Calculated properties

Q: What does r2SCAN with the coupling to phonons give for KLaRu₄P₄ [P4/mmm]?
A: The electronic heat capacity coefficient γel (r2SCAN functional) is 9.32 mJ/(mol K²).

Task: estimate the r2SCAN with the coupling to phonons result for Heusler LuCu₂In.
Answer: electronic heat capacity coefficient γel (r2SCAN functional) 4.30 mJ/(mol K²)